Computed values

Compound	Symmetry	Case	Functional	Remark	Result
Si(100)-(2×1), with one H on each dimer atom	-	reaction Si-H* + HfCp(OMe)3 → Si-Hf(C5H5)(OMe)2* + MeOH (HfCp(OMe)3 = (cyclopentadienyl)trimethoxohafnium), 1.18 nm² cell, gas at 10 Pa	transition-state theory on rev-vdW-DF2//r2SCAN+rVV10	this method missed its lab check on sticking probabilities; with estimated vibrations	base-10 logarithm of the unimolecular rate constant from the adsorbed state in s⁻¹ at 250 °C 0.4
Li2PdGa	F-43m	-	r2SCAN + Boltzmann transport with electron-phonon scattering	this method missed its lab check on Hall coefficients for a constant mean free path	low-field Hall coefficient R0 at T = 295 K 0.795 ×10⁻¹⁰ m³/C; Hall mobility limited by electron-phonon scattering at T = 295 K 9.2 cm2/V·s
low-density amorphous InGaZnO4 (5.53 g/cm³)	-	Ga atom (bonded to 4 O at 1.85 to 1.92 Å), pristine, quenched model 2	LAK on r2SCAN geometries	such values missed their lab check; a learned potential made the glass	C_Q(⁷¹Ga) -14.2 MHz
β-Si3N4(0001) surface terminated with 6.0 NH2 and 6.0 NH per nm²	-	band of the antisymmetric Si-N stretch of NH bonded to two Si (one mode per cell) at the reacting site before the step N-H* + MoCl5 → N-MoCl4* + HCl, simulation cell of 1.5 nm²	r2SCAN+rVV10	such values missed their lab check in r2SCAN+rVV10; less sure, as it couples to atoms that were held	harm. freq. 949 1/cm
SiO2(101) (α-cristobalite, 4.9 single SiOH/nm²)	-	reaction O-[C3H9Si]* + Ru(EtCp)2 → O-Ru(EtCp)* + [C3H9Si]EtCp (Ru(EtCp)2 = bis(ethylcyclopentadienyl)ruthenium) at a full inhibitor layer of (dimethylamino)trimethylsilane (bound by SiMe3(NMe2) + H* → SiC3H9* + C2H7N; 2.5 per nm²), 1.63 nm² slab cell, gas phase at 10 Pa	transition-state theory on r2SCAN+rVV10	not checked against measurements; from a constrained structure, not a true saddle; with estimated vibrations	log10 of the forward prefactor in s⁻¹ at 250 °C, with the adsorbed state as the initial state 11.1; base-10 logarithm of the unimolecular rate constant from the adsorbed state in s⁻¹ at 250 °C -38.5
F-43m phase of InAs with B-for-In substitution at 6.25% of the In positions (doping level 1.1×10²¹ cm⁻³)	-	ordered array of charge-neutral dopants, undoped lattice constants from r2SCAN+rVV10	r2SCAN	not checked against measurements	mean linear strain ε_lin if the fixed-cell constraint were released -1.315 %; dopant-induced linear strain normalized to dopant density -11.83 Å3; computed energy gap change attributable purely to doping-induced lattice strain 0.217 eV
water-induced Si–Sn bond scission in aqueous Si(OH)3-SnH3 (a molecular model of SiGeSn)	-	3 additional explicit water molecules, pure water, associative pathway, not the lowest one found	ωB97M-V/SMD//B3LYP-D4	this method missed its lab check	effective activation Gibbs energy at 25 °C (maximum rise above the lowest preceding minimum, reactants included) 60.1 kJ mol⁻¹
SH on N's site in free-standing monolayer h-BN	-	-	r2SCAN+rVV10	-	preferred charge state when the Fermi level lies at the middle of the band gap 0.00 e
freestanding (011)-oriented HfO2 thin film 8 cation layers thick, cut from the ferroelectric orthorhombic Pca2_1 phase	-	polar axis along c, 1 NH3 adsorbed on each surface per 37 Å² cell	r2SCAN+rVV10	not checked against measurements; it may have no barrier to the lower form; only metastable	mean bond distance of NH2 with 1 neighboring cation at the surface with positive polarization charge 2.08 angstrom; average Bader charge of NH2 coordinated to 1 cation on the positively polarized surface -0.61 e; mean d(M–O_3c) at the P⁺ surface 2.11 angstrom; ⟨q_Bader⟩ of O_3c at the positive polar surface -1.31 e; d_avg(OH–cation) for 2-fold coordination at the positive polar surface 2.18 angstrom; average Bader charge qB of OH bridging 2 cations on the positively polarised face -0.72 e
gas-phase dissociation TiCl4(PMe3) → TiCl3(PMe3) + Cl	-	-	PBE0-D3(BJ)//ωB97X-D3(BJ)	not checked against measurements	bond dissociation energy at 0 K 3.22 eV
amorphous In-Zn oxide (In:Zn = 1:5)	-	O atom (bonded to 1 In and 2 Zn; to 1 In and 3 Zn without the defect; 2.95 Å from the defect) at an O vacancy holding one H (charge +1; as H on metal; the missing O was bonded to 1 In and 3 Zn; nearest metals Zn at 1.9 Å, Zn at 2.0 Å, In at 2.4 Å, Zn at 2.8 Å and Zn at 3.1 Å)	r2SCAN	not checked against measurements; a learned potential made the glass; without the cell's charged background, about 0.2 eV higher per unit of positive charge; with the core hole its sign may differ	initial-state oxygen 1s core-electron binding energy minus its mean value in the film without defects 0.04 eV; change in the atom's initial-state O 1s binding energy on introducing the defect 0.14 eV
bixbyite indium oxide	-	N–Si complex (N_O–Si_In), charge 0, on the In site with 6 O at 2.13 to 2.23 Å, atom: Si with 3 O at 1.71 to 1.72 Å and 1 N at 1.72 Å, part of the defect	r2SCAN	-	ground-state partial charge on silicon from Bader analysis 3.12 e
MoAl3	C2/m	-	optB88-vdW//rev-vdW-DF2	not checked against measurements	Gibbs free energy of formation at 200 °C (harmonic approximation) -0.287 eV/atom; Gibbs free energy of formation at 300 °C (harmonic approximation) -0.281 eV/atom; Gibbs free energy of formation at 400 °C (harmonic approximation) -0.275 eV/atom
amorphous In-Zn oxide (In:Zn = 2:1)	-	O atom (bonded to 4 In; 2.68 Å from the defect) at an O vacancy holding one H (charge +1; as H on metal; the missing O was bonded to 3 In; nearest metals In at 2.0 Å, In at 2.1 Å, In at 2.8 Å, In at 3.3 Å and In at 3.7 Å)	LAK on r2SCAN geometries	such values missed their lab check; a learned potential made the glass	C_Q(¹⁷O) 1.66 MHz
CHCHCHC(CH)CHC on the (111) surface of rhodium precovered with 3.0 iodine atoms per nm²	-	A = 1.01 nm²	rev-vdW-DF2	-	net QTAIM charge on the adsorbate -0.70 e; ΔΦ (after minus before adsorption) -0.33 eV; highest adsorbate normal-mode frequency (harmonic approximation) 3055 1/cm
hydroxylated wurtzite ZnO(0001) carrying 5.6 μ-OH per nm², after 3.7 HF per nm² were adsorbed	-	cell area 1.08 nm²	rev-vdW-DF2//r2SCAN+rVV10	a rebuilt layer, which a real surface needn't reach; the polar slab has an unscreened field	ΔE_vac vs. the unmodified surface (referenced to the potential deep in the slab) 2.24 eV